## Zr5Ge2As2 (Cmce, #64)
r2SCAN meta-GGA results
bulk modulus: 132 GPa